At the RPBE//rev-vdW-DF2 level, the reaction Ti(CH3)2Cp2* → Ti(CH3)Cp2* + CH3* on Si-terminated C54-TiSi2(111) precovered with 8.8 Cl per nm² (1.82 nm² cell) (remark: the barrier may be far too high, as the path may not begin at the reactant's lowest pose; the surface itself rearranges; counts from the reactant's rearranged layer; the top may be too high, as its layer is in a higher form than the reactant's; may include a further rebuilding of the surface; any barrier to entering the layer is left out; no saddle, and the path may rise further) shows a maximum energy along the proposed reaction path, relative to the gas-phase reactant of 1.65 eV. At the rev-vdW-DF2 level, the reaction Al(CH3)2Cl* → Al(CH3)Cl* + CH3* on Al-terminated γ-TiAl(110) precovered with 3.7 CH3CH(CH3)O per nm² (1.37 nm² cell) (remark: this method missed its lab check on clean surfaces' barriers; the layer rearranges into a higher form than its reference, and a lower one may exist; the search may have missed a lower arrangement of the layer; any barrier to entering the layer is left out; no saddle, as the path falls straight to the products) shows a maximum energy along the proposed reaction path, relative to the gas-phase reactant of -0.23 eV. At the r²SCAN+rVV10//rev-vdW-DF2 level, the reaction RhCl(PF3)2* → RhCl(PF3)* + PF3* on Rh(211) precovered with 4.5 Si per nm² (1.78 nm² cell) (remark: the same calculation in rev-vdW-DF2 missed its lab check on clean surfaces' barriers; no saddle, as the path falls straight to the products; the slab's lower magnetic state isn't used; further bonds break past the saddle; the top lies below the separated reactants or products) shows a maximum energy along the proposed reaction path, relative to the gas-phase reactant of -4.88 eV. According to rev-vdW-DF2, SiHF₃* → SiF₃* + H* on Ir(100) (remark: this method missed its lab check; it probably has a faster way to split; no saddle was found on the path; a reactant or product has no intact minimum) has a maximum energy along the proposed reaction path, relative to the gas-phase reactant of -0.20 eV. At the optB88-vdW//rev-vdW-DF2 level, the dissociation of adsorbed Si₂H₆ into adsorbed SiH₃SiH₂ and H on W-covered, Si-terminated tetragonal WSi₂(112) (18.5 W nm⁻²) (1.24 nm² cell) (remark: the same calculation in rev-vdW-DF2 missed its lab check on clean surfaces' barriers; the surface itself rearranges; the layer is metastable; no saddle, as the path falls straight to the products; a reactant or product has no intact minimum; further bonds break past the saddle) shows a maximum energy along the proposed reaction path, relative to the gas-phase reactant of -4.23 eV. At the optB88-vdW//rev-vdW-DF2 level, Al(C₂H₅)₂I(ads) → Al(C₂H₅)₂(ads) + I(ads) on Al/Cu-terminated θ-CuAl₂(101) (remark: the same calculation in rev-vdW-DF2 missed its lab check; no saddle was found on the path; the top lies below the separated reactants or products) shows a maximum energy along the proposed reaction path, relative to the gas-phase reactant of -1.73 eV. At the optB88-vdW//rev-vdW-DF2 level, Co(CH₂CHCH₂)(CO)₃* → Co(CH₂CHCH₂)(CO)₂* + CO* on the Co/Si-terminated CoSi(100) surface with 20.5 preadsorbed Co atoms/nm² (1.56 nm² cell) (remark: the same calculation in rev-vdW-DF2 missed its lab check on clean surfaces' barriers; the barrier may be far too high, as the top wasn't joined to the reactant; no saddle, as the path falls straight to the products) shows a maximum energy along the proposed reaction path, relative to the gas-phase reactant of -3.54 eV. According to optB88-vdW//rev-vdW-DF2, the dissociation of adsorbed RhCl(CO)₂ into adsorbed Rh(CO)₂ and Cl on CH₃-precovered Al/Rh-terminated RhAl(110) (5.9 CH₃/nm²) (1.01 nm² cell) (remark: the same calculation in rev-vdW-DF2 missed its lab check on clean surfaces' barriers; any barrier to entering the layer is left out; no saddle, as the path falls straight to the products; the top lies below the separated reactants or products) has a maximum energy along the proposed reaction path, relative to the gas-phase reactant of -2.73 eV.